Within HSE06, an O vacancy (charge +1; the missing O was bonded to 2 Ga and 1 Zn; nearest metals Ga at 1.7 Å, Zn at 1.9 Å, In at 2.8 Å, Ga at 2.8 Å and In at 3.4 Å) in amorphous InGaZnO4 (remark: not checked against measurements; a learned potential made the glass) is found to have an energy measured from the midpoint of the two neighbouring charge states' energies (never thermodynamically stable if positive) of 1.11 eV.